Computed values

[r2SCAN+D3(BJ)] Ba4TeS3 (Pm-3m): E_mix (ref. BaS and BaTe, both Fm-3m) = 78.12 meV per atom